Computed values

At the GGA-PBEsol level, the Au_Ni defect in Ag1 Ni1 Ti1 [I4mm, #107] (substitution level 1/9) shows a density of states within about 0.4 eV of the Fermi level of 0.535 states/eV per atom.

According to LDA, the Co_Pd defect (4-fold site) in palladium silicide [P31m, #157] (substitution level 1/18) has a density of states within about 0.4 eV of the Fermi level of 0.305 states/eV per atom.

At the HISS+SOC level, La substituting for W in WAl5 [P6322] (25% La) shows a density of states within about 0.4 eV of the Fermi level of 0.227 states/eV per atom.

According to GGA-PBEsol, cubic FeZrF6 has a density of states within about 0.4 eV of the Fermi level of 0.504 states/eV per atom, a spin polarisation near the Fermi level of -100 % and a largest spin moment on one atom of 3.562 μB.

According to BEEF-vdW, Pt substituting for Au (next to 5 Au, 4 Ca and 1 Sc) in CaScAu4 [P4/mmm] (1 in 16) has a density of states within about 0.4 eV of the Fermi level of 0.479 states/eV per atom.

At the optB88-vdW level, Ge6 Ir7 Y4 [Im-3m, #229] shows a density of states within about 0.4 eV of the Fermi level of 0.381 states/eV per atom.

At the r²SCAN+SOC level, Cu6 Ga5 Sc3 [C2/m, #12] shows a density of states within about 0.4 eV of the Fermi level of 0.472 states/eV per atom.

According to GGA-PBEsol, Co1 Mn7 [Fm-3m, #225] has a density of states within about 0.4 eV of the Fermi level of 1.391 states/eV per atom.

At the vdW-DF3-opt2 level, Zr3Pd2Al [P4/mmm] shows a density of states within about 0.4 eV of the Fermi level of 0.901 states/eV per atom.

According to r²SCAN, Br2 Cl2 Cs2 I2 Ta1 [Fmmm, #69] (remark: doubtful: a missing or small moment may come from starting with too little spin, or none) has a density of states within about 0.4 eV of the Fermi level of 0.714 states/eV per atom.

At the GGA-PBEsol level, Co2 Mn1 Mo1 [P4/mmm, #123] shows a density of states within about 0.4 eV of the Fermi level of 0.883 states/eV per atom, a spin polarisation near the Fermi level of 0.83 % and a largest spin moment on one atom of 1.365 μB.

At the SCAN level, a neutral Li interstitial in SrPdPO5 [C2/c] (32-atom cell) shows a density of states within about 0.4 eV of the Fermi level of 0.207 states/eV per atom.